- amorphous form of InGaZnO4, In atom (with a share of the trapped electrons; neighbours O at 2.10, 2.14 and 2.15 Å; nearest metal In at 2.87 Å; 3.4 Å from the defect) at interstitial H (charge -1; as a hydroxyl; nearest metals Ga at 2.4 Å, Ga at 2.4 Å, Zn at 2.6 Å, Zn at 3.1 Å and Zn at 3.1 Å): r2SCAN (remark: not checked against measurements; a learned potential made the glass; metals trap two of the electrons, and in HSE06 such forms are almost never as stable as charge +1; includes a lasting rearrangement of the glass; without the cell's charged background, about 0.2 eV higher per unit of positive charge; with the core hole its sign may differ) initial-state In 1s core-level binding energy shift relative to the In average in the defect-free film 0.18 eV, In 1s binding energy shift in the initial-state approximation, relative to the same atom without the defect 0.08 eV